First-principles data

According to r2SCAN meta-GGA, MgZnO₂ (space group 26, Pmc2₁) with an Ge concentration of 6.6×10²⁰ cm⁻³ on Mg sites (3.12% of them) (ordered alloy, periodically repeated neutral dopants, lattice constants fixed at the undoped r2SCAN values, no SOC) (remark: not checked against measurements) has a dopant scattering potential for electrons (rms matrix element times cell volume, between states 0.56 Å⁻¹ apart and 0.78 eV from the band edge) of 220 eV Å³.

According to HSE06 on r2SCAN geometries, Re-doped InGaZnO₄ (R3m, 11.1% of Zn sites substituted, 1.4×10²¹ cm⁻³) (crystal with Ga and Zn in different layers, neutral dopants repeated periodically, lattice constants of the undoped crystal (r2SCAN), site symmetry 1, SOC excluded) (remark: not checked against measurements; another form is close in energy, and other methods may prefer it) has a dopant scattering potential for electrons (rms matrix element times cell volume, between states 0.73 Å⁻¹ apart and 1.51 eV from the band edge) of 24 eV Å³.

According to r2SCAN meta-GGA, Zn2SnO4 (P4122) with Ge on 3.12% of the Zn sites (7.7×10²⁰ cm⁻³) (periodic array of neutral dopants, site beside 6 O, at the undoped r2SCAN lattice, site symmetry 2, no spin-orbit coupling) (remark: not checked against measurements; another form is close in energy, and other methods may prefer it) has a dopant scattering potential for electrons (rms matrix element times cell volume, between states 0.63 Å⁻¹ apart and 1.11 eV from the band edge) of 120 eV Å³.

At the LAK on r2SCAN geometries level, InGaZnO₄:Y (R3m) at a doping concentration of 7.7×10²⁰ cm⁻³ (6.25% of In replaced) (host crystal with unmixed Ga and Zn layers at its undoped r2SCAN lattice constants, regularly spaced neutral dopants, without spin-orbit effects) (remark: not checked against measurements) shows a dopant scattering potential for electrons (rms matrix element times cell volume, between states 0.60 Å⁻¹ apart and 1.09 eV from the band edge) of 38 eV Å³.

At the HSE06 on r2SCAN geometries level, Zn2SnO4 (P4122) with Sb on 6.25% of the Zn sites (1.5×10²¹ cm⁻³) (periodic array of neutral dopants, site beside 4 O, at the undoped r2SCAN lattice, site symmetry 2, no spin-orbit coupling) (remark: not checked against measurements) shows a dopant scattering potential for electrons (rms matrix element times cell volume, between states 0.81 Å⁻¹ apart and 1.69 eV from the band edge) of 160 eV Å³.

According to TASK on r2SCAN geometries, wurtzite CdS (P63mc) with Br on 6.25% of the S sites (1.2×10²¹ cm⁻³) (periodic array of neutral dopants, at the undoped r2SCAN+rVV10 lattice, no spin-orbit coupling) (remark: not checked against measurements) has a dopant scattering potential for electrons (rms matrix element times cell volume, between states 0.47 Å⁻¹ apart and 0.85 eV from the band edge) of 73 eV Å³.

According to TASK on r2SCAN+rVV10 geometries, 2H-stacked MoTe₂ (P63/mmc) in which iodine substitutes for 1% of the tellurium atoms (impurity density 2.6×10²⁰ cm⁻³) (layered crystal in bulk form, neutral dopant superlattice, r2SCAN+rVV10 cell parameters of the undoped host, SOC excluded) (remark: not checked against measurements) has a dopant scattering potential for electrons (rms matrix element times cell volume, between states 0.71 Å⁻¹ apart and 0.00 eV from the band edge) of 36 eV Å³.

According to LAK on r2SCAN geometries, orthorhombic Pmc2₁ MgZnO₂ with Ce at 1.3×10²¹ cm⁻³ on 6.25% of Zn sites (ordered alloy, periodically repeated neutral dopants, lattice constants fixed at the undoped r2SCAN values, no SOC) (remark: not checked against measurements) has a dopant scattering potential for electrons (rms matrix element times cell volume, between states 0.74 Å⁻¹ apart and 1.26 eV from the band edge) of 41 eV Å³.

According to r2SCAN meta-GGA, Al_Zn-doped cubic ZnS (F-43m) at 6.25% Zn-site occupancy (1.6×10^21 cm^-3) (neutral dopants on a regular lattice, r2SCAN cell of the dopant-free crystal, SOC off) (remark: not checked against measurements) has a dopant scattering potential for electrons (rms matrix element times cell volume, between states 1.17 Å⁻¹ apart and 1.21 eV from the band edge) of 2 eV Å³.

According to HSE06 on r2SCAN geometries, hexagonal GaN (P63mc) with Sc substituting for 2.78% of the Ga atoms (1.2×10²¹ cm⁻³) (neutral dopants on a regular lattice, r2SCAN cell of the dopant-free crystal, SOC off) (remark: not checked against measurements) has a dopant scattering potential for electrons (rms matrix element times cell volume, between states 0.61 Å⁻¹ apart and 1.21 eV from the band edge) of 18 eV Å³.

According to LAK on r2SCAN geometries, S-doped GaP (F-43m, 6.25% of P sites substituted, 1.5×10²¹ cm⁻³) (neutral dopants on a regular lattice, r2SCAN cell of the dopant-free crystal, SOC off) (remark: not checked against measurements) has a dopant scattering potential for electrons (rms matrix element times cell volume, between states 1.15 Å⁻¹ apart and 0.03 eV from the band edge) of 70 eV Å³.

At the r2SCAN meta-GGA level, anatase TiO₂ (I41/amd) containing 1.8×10²¹ cm⁻³ substitutional H on O sites (3.12% site fraction) (neutral dopants on a regular lattice, r2SCAN cell of the dopant-free crystal, SOC off) (remark: not checked against measurements) shows a dopant scattering potential for electrons (rms matrix element times cell volume, between states 0.66 Å⁻¹ apart and 0.12 eV from the band edge) of 10 eV Å³.